Computed values

When Co on the Cu site (Co(Cu)) (next to 8 Al and 3 Ni) in trigonal Al9 Cu4 Ni2 (P-3m1, #164) (substituted fraction x = 1/12) is calculated with r2SCAN, the DOS near EF (about ±0.4 eV) is 0.196 states/eV per atom.

When the (010) face of orthorhombic Nb1 Pt1 Si1 (Pnma, #62) (5.7 Å thick film) is calculated with BEEF-vdW, the vacuum work function is 4.8 eV.

We ran r2SCAN+rVV10 on cubic Ca1 Cu3 O12 Si4 (Im-3, #204) and found that its atomic volume is 8 A^3/atom.

We ran LDA on an ultrathin sheet of rhombohedral P1 S3 Zn1 (R-3, #148) (2L) and found that its conduction band minimum below the vacuum level is 4.2 eV.

When tetragonal Ba3 In4 P4 Sr1 (I4mm, #107) is calculated with PET-MAD-S 1.6 (machine-learned potential), the atomic volume is 32 A^3/atom.

We ran evGW0@PBEsol on triclinic Au4 Ge1 O6 Si1 (P1, #1) and found that its photon energy at which the absorption coefficient reaches 10 μm⁻¹ is 3.931 eV, its R(589 nm) is 15.34 %, its n at 589 nm is 2.288, its optical extinction coefficient at a wavelength of 589 nm is 0.000, its n at 193 nm is 2.026 and its optical extinction coefficient at a wavelength of 193 nm is 1.127.

We ran MS-PBEl on tetragonal Ag1 In4 Y5 (P4/mmm, #123) (remark: doubtful: it includes the strain energy of another functional's geometry) and found that its formation energy is -0.6 eV per atom.

We ran r2SCAN on the (001) face of orthorhombic Au1 Sb1 Sn1 (Pbca, #61) (13.1 Å thick film) and found that its vacuum work function is 4.7 eV.